r2SCAN predicts that an O atom (bonded to 2 In and 1 Ga; 3.93 Å from the defect) at interstitial H (charge +1; as a hydroxyl; nearest metals In at 2.6 Å, In at 2.7 Å, In at 2.7 Å, Zn at 2.7 Å and Zn at 3.6 Å) in underdense amorphous InGaZnO4 of density 5.24 g/cm³ (remark: such values missed their lab check; a learned potential made the glass) has a ¹⁷O QCC (C_Q) of 4.34 MHz and a η_Q of 0.83.